DFT results

PBEsol gives Al5Ga3P2Sb6 (Pm) an energy of mixing from Ga4PSb3 and Al4PSb3 in the R3m structure of 9.966 meV/atom.